ordered Hf₀.₅Zr₀.₅N (112̄0) surface (space group P6̄m2, No. 187), 4.7 Å film; DFT (r2SCAN); avg. NN distance rNN 2.105 Å; distance between the top and bottom atomic planes of the slab 3.054 Å; smallest interatomic separation 2.042 Å
BaS₂ (001) surface (space group Cmcm, No. 63), 15.0 Å film; DFT (PBEsol); avg. NN distance rNN 2.458 Å; distance between the top and bottom atomic planes of the slab 11.98 Å; smallest interatomic separation 2.126 Å
TiMo₅ (100) surface (space group P2/m, No. 10), 8.2 Å film; DFT (PBEsol); avg. NN distance rNN 2.564 Å; distance between the top and bottom atomic planes of the slab 6.803 Å; smallest interatomic separation 2.443 Å
Cu₂Al₃, (0001)-cut slab, about 10 Å thick, with Ta for the outermost Al; DFT (PBEsol); avg. NN distance rNN 2.480 Å; z_max − z_min of the atomic positions 8.774 Å; nearest-neighbour distance from a substitution site to the rest of the slab 2.592 Å
WMo₂ (110) surface (space group I4/mmm, No. 139), 6.6 Å film; DFT (PBEsol); avg. NN distance rNN 2.649 Å; distance between the top and bottom atomic planes of the slab 4.310 Å; smallest interatomic separation 2.637 Å
delta1-MoN (112̄0) surface, 5.7 Å film; DFT (PBEsol); avg. NN distance rNN 2.072 Å; distance between the top and bottom atomic planes of the slab 4.115 Å; smallest interatomic separation 2.042 Å
LiFeAs (100) surface (space group P4/nmm, No. 129), 5.7 Å film; DFT (PBE); avg. NN distance rNN 2.425 Å; distance between the top and bottom atomic planes of the slab 3.954 Å; smallest interatomic separation 2.305 Å
Ir₄ZnAlB₄ (110) surface (space group C2/m, No. 12), 5.7 Å film; DFT (PBEsol); avg. NN distance rNN 2.135 Å; distance between the top and bottom atomic planes of the slab 5.026 Å; smallest interatomic separation 1.974 Å
Pt₂Rh, (0001)-cut slab, about 14 Å thick ({111} on the underlying cubic axes), with Ir for the outermost Pt; DFT (PBE); avg. NN distance rNN 2.690 Å; z_max − z_min of the atomic positions 11.08 Å; nearest-neighbour distance from a substitution site to the rest of the slab 2.653 Å
PbCdBr₄ (space group P2/m, No. 10), two-dimensional structure, 1 layer; rev-vdW-DF2; avg. NN distance rNN 2.856 Å; z_max − z_min of the atomic positions 3.369 Å; lattice constant a 4.154 Å; unit-cell edge length b 7.368 Å
ordered Zr₀.₅Hf₀.₅O₂ (010) surface (space group Pmmn, No. 59), 5.3 Å film; DFT (r2SCAN); avg. NN distance rNN 2.063 Å; distance between the top and bottom atomic planes of the slab 3.801 Å; smallest interatomic separation 2.022 Å
CuInO₂ (112̄0) surface (space group R3m, No. 160), 5.2 Å film; DFT (PBE); avg. NN distance rNN 1.951 Å; distance between the top and bottom atomic planes of the slab 3.611 Å; smallest interatomic separation 1.838 Å
SnC (112̄0) surface (space group P3m1, No. 156), 7.1 Å film; DFT (PBEsol); avg. NN distance rNN 1.891 Å; distance between the top and bottom atomic planes of the slab 5.908 Å; smallest interatomic separation 1.303 Å
Sc₂CSe (112̄0) surface (space group R3m, No. 160), 9.5 Å film; DFT (PBE); avg. NN distance rNN 2.215 Å; distance between the top and bottom atomic planes of the slab 8.579 Å; smallest interatomic separation 1.984 Å
RhCuAl₄ (100) surface (space group I422, No. 97), 9.1 Å film; DFT (PBE); avg. NN distance rNN 2.495 Å; distance between the top and bottom atomic planes of the slab 7.719 Å; smallest interatomic separation 2.453 Å
Pd (110) surface, 9.6 Å film; DFT (PBEsol); avg. NN distance rNN 2.681 Å; distance between the top and bottom atomic planes of the slab 8.056 Å; smallest interatomic separation 2.667 Å